Computed values

| compound | space group | system | theory | remark | result |
|---|---|---|---|---|---|
| α-quartz GeO2 | - | migration of the S_O–V_O pair, charge state 0 | HSE06 | The program warned of excitonic_instability at the lowest form or on the highest hop, so an electronic state may not be the lowest; At the highest saddle the closed shell isn't the lowest electronic state; this method missed its lab check | energy barrier to migration along [0 0 1] 3.69 eV |
| Al2O3 | R-3c | Pt migration by the interstitial mechanism, corundum, charge 0 | HSE06 | r2SCAN's barrier changed by +0.32 eV from the smaller supercell to the larger, so it may not be converged in the cell's size | migration barrier in all three dimensions 1.21 eV |